Computed values

formula; case; functional; remark; result
α-cristobalite SiO2(101) with 4.9 Q³ silanols/nm²; "surface O atom (bonded to H and Si, and to Al of the adsorbate; 0.1 Å below the adsorbate-free surface's top heavy atom) beside the adsorbed product of the step O-H* + AlMe2(OiPr) → O-AlMe(OiPr)* + CH4, 0.61 nm⁻² coverage"; PBEsol ΔSCF on r2SCAN+rVV10 geometries; "its lab check passed, but had no case like this; the product may have lower forms"; "O 1s core ionization energy (relative to the vacuum level of the surface with no adsorbate, calibrated using one experimental peak) 539.86 eV; O 1s chemical shift referenced to the substrate's own O 1s line 1.92 eV"
non-crystalline In–Ga–Zn oxide with [In]:[Ga]:[Zn] = 1:3:6; "O atom (bonded to 1 In, 1 Ga and 2 Zn; 3.05 Å from the defect) at an O vacancy (charge 0; the missing O was bonded to 1 In, 1 Ga and 1 Zn; nearest metals Ga at 1.7 Å, In at 1.8 Å, Zn at 2.5 Å, Zn at 3.3 Å and Zn at 3.5 Å)"; LAK on r2SCAN geometries; "such values missed their lab check; a learned potential made the glass"; ¹⁷O C_Q 4.63 MHz
unsupported 5-cation-layer (111) slab cleaved from ferroelectric o-ZrO2 (Pca21); polar axis ∥ c, biaxial strain ε = +1.5%, uncapped; r2SCAN+rVV10; this method missed its lab check; "interlayer relaxation between cation layers 1 and 2 relative to the bulk (numbered from the positive polar surface) -1.8 %; interlayer relaxation between cation layers 2 and 3 relative to the bulk (numbered from the positive polar surface) 0.4 %; interlayer relaxation between cation layers 3 and 4 relative to the bulk (numbered from the positive polar surface) 0.0 %; interlayer relaxation between cation layers 4 and 5 relative to the bulk (numbered from the positive polar surface) -0.6 %"
amorphous Si2N2O; one Kr atom, at one cell's bottleneck, in a ring of 6 Si, 3 N and 3 O atoms, centred 1.46 Å from the nearest atom of the undisturbed glass, closest contact Kr to Si 2.24 Å; r2SCAN+rVV10; "not checked against measurements; a learned potential made the glass; bonds of the glass change; counted from a lower form of the glass"; activation energy for diffusion, from the most stable site to the top of the easiest path through the glass 6.93 eV
the reaction Pt(CH3)3(Cp)* → Pt(CH3)3* + (Cp)* on Si-terminated PtSi(011) (axes b < a < c); -; optB88-vdW//rev-vdW-DF2; "the same calculation in rev-vdW-DF2 missed its lab check; the path may rise further; only an estimate, as no saddle converged"; "forward barrier E_a,fwd, referenced to the adsorbed reactant 0.68 eV; E_a,app (from the gas-phase reactant) -0.23 eV"
InGaZnO4 (amorphous, low density, 5.53 g/cm³); "Ga atom (with a share of the trapped electrons; neighbours O at 1.87 and 2.03 Å; nearest metal Zn at 2.53 Å; 3.81 Å from the defect) at interstitial H (charge -1; as a hydroxyl; nearest metals Ga at 2.2 Å, Zn at 2.4 Å, In at 2.7 Å, Ga at 2.8 Å and Zn at 2.9 Å)"; HSE06 on r2SCAN geometries; "such values missed their lab check; a learned potential made the glass; metals trap two of the electrons, and in HSE06 such forms are almost never as stable as charge +1; includes a lasting rearrangement of the glass; the sign means little, as η is near 1"; "⁷¹Ga quadrupole coupling constant (C_Q) 45.2 MHz; asymmetry parameter η of the electric field gradient tensor 0.98"
free-standing 2H-WSe2 monolayer with Nb at the W site; -; r2SCAN+rVV10; "depends on the cell's size; a carrier spreads over the cell; such values missed their lab check"; "acceptor ionization energy (-/0) 0.45 eV; (-/0) defect level below the bottom of the conduction band 1.26 eV; ε(0/-1) − E_vac -4.90 eV"
bond scission of adsorbed HCOO that gives CO2* and H* on iridium (111); -; r2SCAN+rVV10//rev-vdW-DF2; the same calculation in rev-vdW-DF2 missed its lab check; forward barrier E_a,fwd, referenced to the adsorbed reactant 1.06 eV
surface reaction SiH2F* → SiH2* + F* on the Ni-terminated δ-Ni2Si(100) surface (axes b < a < c); -; r2SCAN+rVV10//rev-vdW-DF2; the same calculation in rev-vdW-DF2 missed its lab check; forward barrier E_a,fwd, referenced to the adsorbed reactant 1.38 eV
the gas-phase dissociation LuCl2 → LuCl + Cl; -; B2GP-PLYP-D3(BJ)//ωB97X-D3(BJ); not checked against measurements; bond cleavage energy at 0 K 4.37 eV
gaseous acac; name: the neutral radical of the acetylacetonato ligand; binary-encounter-Bethe (BEB) theory on Hartree-Fock orbitals with an ωB97M-V threshold; not checked against measurements; electron energy E_max at peak ionization cross section 87 eV
isolated neutral Nb–Nb diatomic system; lowest state found, V(r)/(Z_1Z_2e²/4πε_0r); scalar-relativistic r2SCAN; not checked against measurements; "screening function φ(0.3 Å) 0.126; screening function φ(0.35 Å) 0.0993; screening function φ(0.4 Å) 0.0809; screening function φ(0.45 Å) 0.0641; screening function φ(0.5 Å) 0.0510; screening function φ(0.6 Å) 0.0340"